Computed values

We ran r2SCAN on a Ga atom (bonded to 4 O; 3.36 Å from the defect) at an O vacancy holding one H (charge +1; as H on metal; the missing O was bonded to 3 Ga; nearest metals Ga at 1.8 Å, Ga at 1.9 Å, Ga at 2.8 Å, Ga at 3.5 Å and Ga at 3.7 Å) in amorphous GaZnO_x (Ga/Zn = 2/1) (remark: not checked against measurements; a learned potential made the glass; includes a lasting rearrangement of the glass; without the cell's charged background, about 0.2 eV higher per unit of positive charge; with the core hole its sign may differ) and found that its initial-state Ga 1s binding-energy shift (relative to its element's mean in the defect-free film) is -0.18 eV and its initial-state Ga 1s binding-energy shift (relative to the same atom without the defect) is -0.06 eV. We ran r2SCAN on a Ga atom (bonded to 4 O; 2.52 Å from the defect) at an O vacancy holding two H (charge +2; as one H on metal and a hydroxyl; the missing O was bonded to 3 Ga; nearest metals Ga at 1.8 Å, Ga at 2.1 Å, Ga at 2.1 Å, Ga at 3.1 Å and Ga at 3.6 Å) in amorphous InGaO_x (In/Ga = 1/5) (remark: not checked against measurements; a learned potential made the glass; without the cell's charged background, about 0.2 eV higher per unit of positive charge; with the core hole its sign may differ) and found that its initial-state Ga 1s binding-energy shift (relative to its element's mean in the defect-free film) is 0.14 eV and its initial-state Ga 1s binding-energy shift (relative to the same atom without the defect) is 0.39 eV.